| Formula | Space group | Method | Result |
|---|---|---|---|
| orthorhombic Mg6ZnBi | No. 38 | r2SCAN | imaginary dielectric function ε2 (interband only) at 0.5 eV 110; imaginary dielectric function ε2 (interband only) at 0.75 eV 115; imaginary dielectric function ε2 (interband only) at 1 eV 71; imaginary dielectric function ε2 (interband only) at 1.25 eV 57; imaginary dielectric function ε2 (interband only) at 1.5 eV 43; imaginary dielectric function ε2 (interband only) at 2 eV 24 |
| Ir5ZnGa4 | P4/mmm | r2SCAN | average imaginary part of the interband relative permittivity (800–2500 nm) 21 |
| tetragonal Cs2RbCd2F7 | No. 139 | HSE06 | calculated band-gap energy 5.71 eV |
| Ba2AuGeSi2 | Fmmm | r2SCAN | orbital-resolved DOS at EF for Ba 5d (eV⁻¹ per Ba atom) 0.21; orbital-resolved DOS at EF for Au 5d (eV⁻¹ per Au atom) 0.022; orbital-resolved DOS at EF for Ge 4s (eV⁻¹ per Ge atom) 0.009; orbital-resolved DOS at EF for Ge 4p (eV⁻¹ per Ge atom) 0.094; orbital-resolved DOS at EF for Si 3p (eV⁻¹ per Si atom) 0.13 |
| Sc5Mn2C7 | Cmmm | r2SCAN | Vzz(Mn) -7.82 ×10²¹ V/m²; asymmetry parameter of the electric field gradient at Mn 0.33; unsigned quadrupole coupling constant (QCC) of Mn 62.4 MHz; highest ν_NQR(Mn) 18.3 MHz |
| Rb3ScO3 | C2/m | r²SCAN shifted to the HSE06 gap | static refractive index n(0) 1.70; optical permittivity ε_opt 2.89; refractive index at a wavelength of 589 nm 1.73; birefringence in the long-wavelength limit 0.057; birefringence Δn at 589 nm 0.060; Abbe's number 34 |
| FrAgPaSe3 | Cmcm | r²SCAN+rVV10 | energy above the ground-state hull 5 meV atom⁻¹; mass density 7.09 g/cm^3; ΔEf with SOC -1.337 eV atom⁻¹ |
| monoclinic Al2Ge2O7 | No. 12 | r2SCAN | effective mass of electrons 0.37 m0 |